According to RPBE, a lone Mo adatom on two epitaxial W monolayers strained to the in-plane lattice of the underlying Ru(0001) (remark: the same calculation in r2SCAN+rVV10 missed its lab check on metal adatoms; probably depends on the cell's size; the added element's arrangement is assumed) has an adsorption energy relative to the free atom (negative = bound) of -4.823 eV.

At the LDA level, HfO2 with the monoclinic P21/c structure and dual cation substitution by Y (12.5%) and W (6.25%) (zero stress, one Hf26Y4W2O64 special quasirandom structure (SQS)) shows a one third of the trace of the static dielectric tensor at fixed strain of 18.5, a smallest principal component of the clamped static dielectric tensor of 14.9, an ε2^S (static, ε1^S ≤ ε2^S ≤ ε3^S, principal values) of 19.4 and a highest principal static relative permittivity at constant strain of 21.4.

At the HISS + one-dimensional multiphonon theory with HSE06 coupling level, a Tc-for-Ti substitution in rutile (titania) (total magnetic moment 0 μB for q = +3 and 1 μB for q = +2) (remark: depends on the cell's size; the host also self-traps holes; other routes probably dominate; such values missed their lab check badly, and real capture can be far faster) shows a direct nonradiative multiphonon hole capture cross section at room temperature, initial charge state +2 of 8.1e-20 cm².

According to r2SCAN+rVV10, one N2 molecule on suspended graphene containing a double vacancy whose 4 edge atoms are replaced by N (transition-state structure for through-plane transport) (remark: the gas bonds to the opening on its way, and may stay there; the molecule splits and forms again on the way) has a pore expansion (mean in-plane displacement of the nearest atoms away from the guest) of -0.07 Å, a maximal single-atom displacement in the host sheet of 0.33 Å, a deformation energy E_def of the sheet of 1.32 eV and a total spin magnetic moment of 0.00 μB.

At the optB88-vdW//rev-vdW-DF2 level, the surface reaction CH3CH(CH3)OH_ads → CH3CH(CH2)OH_ads + H_ads on Mo(110) with 10.7 × 10¹⁴ cm⁻² of preadsorbed O (supercell area of 1.12 nm²) (remark: the same calculation in rev-vdW-DF2 missed its lab check on clean surfaces' barriers; the layer has a lower arrangement that the search missed; the barrier may be too high, as the path starts above the reactants' lowest state; any barrier to entering the layer is left out) shows a transition-state energy relative to the gas-phase reactant of 0.07 eV.

At the RPBE//rev-vdW-DF2 level, H transfer to the surface (Si3H8* → SiH3SiHSiH3* + H*) on the Si-terminated NbSi2(10-12) slab with a preadsorbed Cl layer of 9.1 atoms nm⁻² (supercell area of 1.53 nm²) (remark: not checked against measurements; the surface itself rearranges; an adsorbed state may be short-lived; it may split as it lands; the layer rearranges into a lower form than its reference; the layer rearranges into a higher form than its reference, and a lower one may exist; the layer has a lower arrangement that the search missed; the search may have missed a lower arrangement of the layer; may include a further rebuilding of the surface) shows a reaction energy for separately adsorbed reactants and products of 0.72 eV.

According to PBEsol on r2SCAN geometries, the recoil ejection of HfCl from the surface of hydroxylated m-HfO2 (-111) with 2.3/nm² terminal OH and 2.3/nm² bridging OH, subsequently modified by replacing OH with Cl (3.1/nm²) (outward-normal kick to the whole HfCl group incl. shared ligands, 6 Hf-O, 1 Hf-Cl and 1 Cl-Hf bonds to the surface, Hf 2.51 Å below the highest atom, 1.31 nm² cell, 0 K) (remark: not checked against measurements) has a single-point removal energy of neutral HfCl with no geometry optimization of 21.50 eV.

At the r2SCAN on HSE06 geometries level, the Y–F complex (Y_Hf–F_O) in hafnon (hafnium orthosilicate) (charge +1, spin 1/2, about Cs symmetry, nucleus: F with 1 Si at 1.66 Å, 1 Y at 2.30 Å and 1 Hf at 2.51 Å, part of the defect, 4.33 Å from the atom with the most spin) shows a net spin within the atom's Voronoi cell of 0.000 electrons.

At the ωB97M-V//ωB97X-D3(BJ) level, TaH3F2 + H2 → TaH4F + HF (gas-phase protonolysis) (remark: this method missed its lab check on transition metals' reaction enthalpies) shows an enthalpy change from reactants to products at 298 K of 219.2 kJ/mol, a reaction Gibbs energy ΔrG at 100 °C and 1 bar of 205.4 kJ/mol, a reaction Gibbs energy ΔrG at 200 °C and 1 bar of 201.8 kJ/mol, a reaction Gibbs energy ΔrG at 300 °C and 1 bar of 198.3 kJ/mol and a reaction Gibbs energy ΔrG at 400 °C and 1 bar of 194.9 kJ/mol.

At the one-shot HSE06 on r2SCAN+rVV10 orbitals and geometries level, a free-standing Hf0.5Zr0.5O2 slab (parent phase: polar orthorhombic Pca21, orientation: (101), cation layers: 8) (spontaneous polarization along c, Hf/Zr/Hf/Zr plane sequence, top and bottom surfaces each with 1 HCl added per 37 Å²) (remark: not checked against measurements; it may have no barrier to the lower form; sensitive to the arrangement of H; only metastable; the k-mesh can miss a band edge) shows a χ (bulk CBM, P⁺ surface) of 2.15 eV and an Eea relative to the bulk conduction-band edge (negatively polarised face) of 4.09 eV.

According to r²SCAN, cobalt monosilicide (P2_13) (B20 structure, [111] uniaxial tensile loading, lateral stresses relaxed to zero) has a separation of the cobalt–silicon neighbours most extended by the load at 27.5% applied tensile strain of 2.955 Å and a separation of the cobalt–silicon neighbours most extended by the load at 30% applied tensile strain of 3.097 Å.

At the PBE0-D3(BJ)/SMD//B3LYP-D4 level, In–N bond cleavage in In(OH)2(H2O)-NH2 (a cluster model of InN) by H3PO4 in aqueous solution (1 M etchant, 3 more waters treated explicitly, bond from the metal to the incoming group forms first) (remark: this method missed its lab check; the change with temperature is unreliable; the metal has fewer neighbors than in many solids, so may react far more easily than its film; the metal may hold too few waters; ωB97M-V's barriers on metals are below measured ones) shows a log10 of the reaction rate per bond in 1/s from the Eyring equation at 160 °C with 1 M etchant of 6.0.